Calculated properties

the gas-phase reaction Br2 → 2 Br was studied in a collision-limit estimate on PBE0-D3(BJ) with Lindemann falloff (remark: not checked against measurements), where its log10 of an upper bound on the rate constant in s⁻¹ (300 °C, in 100 Pa of N2) equals -10.3. Within rev-vdW-DF2, Fe_6 cluster on the clean m-HfO2(-111) surface (most stable structure located, not reacted with the substrate) (remark: the same calculation in r2SCAN+rVV10 missed its lab check; rests on an intact structure that is metastable against reacting with the surface) is found to have a binding energy per atom against isolated adatoms (positive if bound) of 1.57 eV and an energy to detach one atom as an isolated adatom of 1.68 eV.